Computed values

According to r2SCAN, Fe6NiPt [Fm-3m, No. 225] ((110) in-plane biaxial strain of +2.25%) has a density of states within about 0.2 eV of the Fermi energy of 0.796 states/eV per atom, a spin polarisation near the Fermi level of -67.99 % and a maximum spin magnetic moment on a single atom of 2.911 Bohr magnetons.
At the MS0 level, AgAsSc2Se2 [I-4m2, No. 119] shows a hole eff. mass (directional harmonic avg.) of 0.930 m_e.
According to PBEsol, AgCu3Pd2 [I4/mmm, No. 139] (I4/mmm site ordering, fraction of unlike pairs = 56%) has a V/N of 13.3 Å³/atom.
At the HSE06 level, BiPSe3 [P21/m] shows a calculated VBM–CBM gap of 0.67 eV.
At the vdW-DF3-opt2 level, Au4PtZn4 [I4/mmm, No. 139] (remark: doubtful: it includes the strain energy of another functional's geometry) shows a formation energy per atom of -0.21 eV/atom.
At the rMS-RPBEl level, hexagonal BaSe3Ti (+2% [0001] uniaxial strain, lateral dimensions fixed) shows a strain energy of 2.296 meV atom⁻¹ and a uniaxial tensile stress (negative in compression) of 1.556 GPa.
According to HISS+SOC, GePtSiTi2 [I4/m, No. 87] has a calculated VBM–CBM gap of 0.00 eV.
At the PET-OMat-S (machine-learned potential) level, BaCu2Si2Y [P-3m1, No. 164] shows a lowest q = 0 optical phonon frequency ν_opt (minus sign if imaginary) of 69.02 1/cm.
According to PBEsol, VCo3Ge3Si [R3] has a density of states within about 0.2 eV of the Fermi energy of 0.965 states/eV per atom.
At the N12 level, In6K [Pm-3m, No. 221] shows a lowest q = 0 optical phonon frequency ν_opt (minus sign if imaginary) of -34.81 1/cm.
At the PET-OMat-S (machine-learned potential) level, Ba3Ni2O5 [Cmmm] (remark: without LO-TO splitting) shows a highest phonon wavenumber at q = 0 (without LO–TO splitting) of 482 1/cm.
At the PBEsol level, BeS5SeZn5 [P3m1, No. 156] shows a conduction-band effective mass of 0.18 m_e.
At the DD-r2SCANH level, O10RhSi4 [P4/ncc, No. 130] shows a maximum spin magnetic moment on a single atom of 1.711 Bohr magnetons.
At the PBEsol+D3 level, CuIn2LiS2Se2 [C2, No. 5] shows a formation energy per atom of -0.75 eV/atom.
According to HSE06, Pb2CuInO3S [P4/nmm] has a formation energy per atom of -0.93 eV/atom.
At the r2SCAN level, Br2ILi [P63/mmc, No. 194] shows a formation energy per atom of -1.02 eV/atom.
According to HSE06, TiCr2 [Fd-3m] (at 16 GPa) has a density of states within about 0.2 eV of the Fermi energy of 0.324 states/eV per atom.
According to WC, rock-salt RbF [Fm-3m] (+2% uniaxial strain along [001]) (remark: doubtful) has a hole eff. mass (directional harmonic avg.) of 2.707 m_e.
According to HSE06, Al5AsN4 [R-3m, No. 166] has a lowest q = 0 optical phonon frequency ν_opt (minus sign if imaginary) of -138.9 1/cm.
At the HSE06 level, CoN2O8Sr2 [C2/m, No. 12] (pressurized to 8 GPa) shows a calculated VBM–CBM gap of 3.42 eV.
At the MACE-MPA-0 (machine-learned potential) level, Al4Co2Pt [R-3m, No. 166] shows an elastic modulus C44 of 81.06 GPa, a VRH Poisson's ratio of 0.278, a longitudinal sound speed in the polycrystalline material of 6.179 km s⁻¹, a transverse sound velocity vt of the polycrystalline aggregate of 3.426 km s⁻¹ and a ΘD (elastic) of 476.8 K.
According to rSCAN, C6H8I2N2Ni [P2/c, No. 13] has a conduction-band effective mass of 1.94 m_e.
According to r2SCAN, CoNi4Si10 [C2/m, No. 12] (-2% [001] uniaxial strain) has a lattice parameter a of 12.54 angstrom, a unit cell dimension b of 3.810 angstrom, a c lattice constant of 9.083 angstrom, a mass per unit volume of 5.036 g/cc, an average nearest-neighbour interatomic distance of 2.285 angstrom and a minimum distance from Ni to its nearest neighbors of 2.282 angstrom.
At the r2SCAN-L level, PtW3 [Pm-3n, No. 223] shows a V/N of 15.9 Å³/atom.
According to LDA, Pb2SBr2 [R-3m] (remark: doubtful: it includes the strain energy of another functional's geometry) has a formation energy per atom of -0.91 eV/atom.
According to PBEsol+DMFT, Co2MnPt [Pmmm, No. 47] has a largest persistent d-electron local moment in the paramagnet of 2.248 Bohr magnetons and a largest instantaneous d-electron local moment of 2.890 Bohr magnetons.
According to PBEsol, Mn5Ni2Pt [I4/mmm, No. 139] (remark: doubtful) has a V/N of 11.5 Å³/atom.
At the PBEsol level, IrSiZr [Pnma, No. 62] (constrained to the NbIrSi lattice) shows a density of states within about 0.4 eV of the Fermi energy of 0.517 states/eV per atom, a modulus of rigidity (Hill average) of 144.9 GPa, a polycrystalline Young's modulus (Hill) of 374.4 GPa, a VRH Poisson's ratio of 0.292, a longitudinal sound speed in the polycrystalline material of 6.465 km s⁻¹ and a transverse sound velocity vt of the polycrystalline aggregate of 3.505 km s⁻¹.
At the MACE-MPA-0 (machine-learned potential) level, Ni5Sc4Ti [P4/mmm, No. 123] shows a V/N of 15.5 Å³/atom.
At the LDA level, Ba2O6SnZr [P4/mmm, No. 123] (remark: doubtful: it includes the strain energy of another functional's geometry) shows a formation energy per atom of -3.14 eV/atom.
According to vdW-DF-C09, Au3In3Pd2 [P-62m, No. 189] has a density of states within about 0.2 eV of the Fermi energy of 0.215 states/eV per atom.
At the MS2 level, CaCu4P2 [R-3m, No. 166] shows a density of states within about 0.2 eV of the Fermi energy of 0.203 states/eV per atom.